DFT results

At the r²SCAN level, amorphous Zr51La20Ta19Cu10 (remark: a learned potential made the glass; the alloy has partly unmixed; this method failed its lab check) shows a total thermal conductivity (100 K) of 2.03 W/(m K), a total thermal conductivity (150 K) of 2.90 W/(m K), a total thermal conductivity (200 K) of 3.76 W/(m K), a total thermal conductivity (250 K) of 4.61 W/(m K), a total thermal conductivity (400 K) of 7.22 W/(m K) and a total thermal conductivity (500 K) of 8.99 W/(m K).
According to r2SCAN+rVV10, Al2O3–SiO2–TiO2 glass (42.9 mol% Al2O3, 31.4 mol% SiO2, 25.7 mol% TiO2) (remark: a learned potential made the glass) has a Cahill-Pohl minimum thermal conductivity at 300 K of 1.2 W/(m K), a Cahill-Pohl minimum thermal conductivity at high temperature of 1.5 W/(m K), a longitudinal speed of sound of 6.70 km/s and a transverse speed of sound of 3.71 km/s.
According to r2SCAN+rVV10, Al2O3–HfO2–SiO2 glass (36.1 mol% Al2O3, 49 mol% HfO2, 15 mol% SiO2) (remark: a learned potential made the glass; this method failed its lab check; its conductivities tend to be low) has a Allen-Feldman thermal conductivity (100 K) of 0.365 W/(m K), a Allen-Feldman thermal conductivity (150 K) of 0.546 W/(m K), a Allen-Feldman thermal conductivity (200 K) of 0.688 W/(m K), a Allen-Feldman thermal conductivity (250 K) of 0.796 W/(m K), a Allen-Feldman thermal conductivity (400 K) of 0.980 W/(m K) and a Allen-Feldman thermal conductivity (500 K) of 1.04 W/(m K).
According to r2SCAN+rVV10, Si0.53Al0.47O0.94N0.55 glass (remark: a learned potential made the glass) has a harmonic heat capacity (100 K) of 0.208 J/(g K), a harmonic heat capacity (150 K) of 0.371 J/(g K), a harmonic heat capacity (200 K) of 0.516 J/(g K), a harmonic heat capacity (250 K) of 0.639 J/(g K), a harmonic heat capacity (300 K) of 0.740 J/(g K) and a harmonic heat capacity (400 K) of 0.889 J/(g K).